DFT results

Task: estimate the PET-OMat-S (machine-learned potential) result for RuHfN2 (P-3m1).
Answer: VRH shear modulus G 82.42 GPa, modulus of elasticity (Hill average) 221.2 GPa, elastic constant C11 275.4 GPa, elastic constant C12 161.2 GPa, elastic constant C13 221.1 GPa and elastic constant C33 480.2 GPa

Task: estimate the DFT (r2SCAN) result for delta-niobium nitride (at the lattice parameters of ZrN).
Answer: DOS near EF (about ±0.2 eV) 0.526 states/eV per atom and average vF 7.743 10⁵ m/s